Simulation summary

## reaction ReO$_{3}$(NH$_{2}$)(g) → ReO$_{3}$(g) + NH$_{2}$(g)
CCSD(T)//ωB97X-D3(BJ) results
remark: not checked against measurements; some of this molecule's thresholds have a large triples correction
0 K bond dissociation energy: 3.94 eV

## low-k OSG Si-O scission by 2 HF (aqueous, cluster model Si(CH$_{3}$)$_{3}$-OSiH$_{3}$), reactants plus 3 explicit H2O, preformed etchant complex conc. 1 M, direct non-adduct route
ωB97M-V/SMD//B3LYP-D4 results
remark: this method missed its lab check
E$_{el}$(reactant complex) − E$_{el}$(separated reactants): -27.0 kJ mol⁻¹
electronic energy of the transition state relative to the separated reactants (Si-F forms, Si-O breaks and 5 H transfers): 29.3 kJ/mol
electronic energy of the product complex relative to the isolated reactants: -39.6 kJ mol⁻¹

## non-crystalline Ga-Zn oxide of metal composition Ga:Zn = 1:1, O atom (bonded to 2 Ga and 1 Zn; 3.44 Å from the defect) at an O vacancy holding one H (charge +1; as H on metal; the missing O was bonded to 2 Ga and 1 Zn; nearest metals Zn at 1.9 Å, Ga at 2.1 Å, Ga at 2.2 Å, Ga at 3.2 Å and Zn at 3.2 Å)
HSE06 on r2SCAN geometries results
remark: such values missed their lab check; a learned potential made the glass
¹⁷O quadrupolar coupling constant C_Q: 6.22 MHz

## zinc-blende GaP (F-43m), Cu on Ga's site, charge -2, no free-carrier scattering
PBEsol (partly with r2SCAN force constants) + T-matrix and Boltzmann transport results
remark: the same calculation in r2SCAN missed its lab check on dopants that give free carriers; the defect's scattering is probably a little low; the change in the bonds probably reaches beyond the atoms calculated
defect concentration for a 10% reduction in lattice thermal conductivity at 300 K: 4.1e+19 cm⁻³
defect concentration for a 50% reduction in lattice thermal conductivity at 300 K: 5.7e+20 cm⁻³

## TiCl$_{4}$ + H$_{2}$O$_{2}$ → Ti(OOH)Cl$_{3}$ + HCl protolysis transition state in the gas phase, on the singlet potential energy surface
ωB97X-D3(BJ) results
d(Ti–Cl) of the breaking bond: 2.60 Å
order of the breaking titanium-chlorine bond from Mayer analysis: 0.55
d(H–O) of the breaking bond: 1.31 Å
order of the breaking hydrogen-oxygen bond from Mayer analysis: 0.33
r(Ti–O) for the bond being formed: 2.03 Å
Ti–O Mayer bond order (forming bond): 0.93

## hexagonal GaN (P6$_{3}$mc), B4 structure, tensile axis ∥ [0001], uniaxial stress state
r2SCAN results
true stress in tension at 1% strain: 3.63 GPa
true stress in tension at 2.5% strain: 9.09 GPa
true stress in tension at 5% strain: 17.4 GPa
true stress in tension at 7.5% strain: 24.9 GPa
true stress in tension at 10% strain: 30.8 GPa
true stress in tension at 12.5% strain: 34.2 GPa

## OH⁻-induced Si–C bond scission in Si(OSiH$_{3}$)(OH)$_{2}$–CH$_{3}$ (low-k OSG cluster model) in aqueous solution, plus 3 explicit H2O, etchant conc. 1 M, proceeding associatively
LC-ωPBE-D3(BJ)/SMD//B3LYP-D4 results
remark: this method missed its lab check; B3LYP-D4 and ωB97M-V disagree, so the saddle may be misplaced
Gibbs energy of activation at 25 °C taken as the largest increase from the reactants or any preceding minimum: 138.5 kJ mol⁻¹
log10 of the Eyring rate constant per bond (s⁻¹) at 25 °C and 1 M etchant: -11.5

## cubic Dy$_{2}$O$_{3}$ (Ia$\bar{3}$), interstitial Li (Li$_{\mathrm{i}}$), μ$_{i}$ = μ$_{i}$(pure element) for every species
HSE06 results
remark: a lower state may be missing; the guest's 4f shell is frozen; not checked against measurements
formation energy with the Fermi level at midgap: -0.89 eV
thermodynamically stable charge state at E$_{F}$ = E$_{VBM}$ + E$_{g}$/2: 1 e
E$_{f}$(q = +1, E$_{F}$ = E$_{VBM}$): -3.63 eV
E$_{f}$(q = 0, E$_{F}$ = E$_{VBM}$): 1.37 eV

## low-density amorphous structure of InGaZnO$_{4}$ at 4.75 grams per cubic centimetre, O atom (bonded to 2 In and 1 Ga; to 1 In, 1 Ga and 1 Zn without the defect; 3.49 Å from the defect) at interstitial H (charge +1; as a hydroxyl; nearest metals Ga at 2.5 Å, Ga at 2.7 Å, In at 2.8 Å, Ga at 3.3 Å and Ga at 3.9 Å)
HSE06 on r2SCAN geometries results
remark: such values missed their lab check; a learned potential made the glass; includes a lasting rearrangement of the glass
¹⁷O quadrupolar coupling constant C_Q: -5.17 MHz

## otherwise H-covered Si(110), reaction I* + H* → HI(g) (recombinative desorption) at two bonded surface atoms (Si-I and Si-H), 1.25 nm² cell
rev-vdW-DF2//r2SCAN+rVV10 results
remark: r2SCAN+rVV10 missed its lab check on barriers; other bonds change too
E$_{b}$,rev referenced to the adsorbed products: 0.21 eV
overall energy barrier including desorption (largest rise from any state to a later one): 3.10 eV

## hydrogen interstitial defect in amorphous In-Ga-Zn oxide of metal composition In:Ga:Zn = 5:1:3, 21 electron-trapping sites sampled, Fermi level at the CBM
HSE06 (relaxed in HSE06) results
remark: a learned potential made the glass
fraction of sites with stable charge state +1: 100 %

## HfOF$_{2}$ in the amorphous phase, ligand transfer F* + AlCl(CH3)2 → CH3* + AlFCl(CH3), which hands CH3 to a top Hf atom (originally bonded to 6 F), A = 1.39 nm² per surface cell
r2SCAN+rVV10 results
remark: one site of one small amorphous model
ZPE correction to E$_{a}$ (from the adsorbed state): 0.00 eV
ΔZPE‡ (separated reactants → TS): 0.05 eV
zero-point energy contribution to the adsorption energy prior to reaction: 0.05 eV
zero-point vibrational energy correction to the overall reaction energy, separated reactants to separated products: -0.02 eV